Calculated properties

ordered Si0.875Ge0.125 [P-43m, no. 215] by Tersoff (force field) -> mean atomic volume 20 Å^3/atom
Nb2CN [R-3m, no. 166], Zr_Nb, 1 in every 14 substituted by DFT-r2SCAN -> energy of substitution -1.2 eV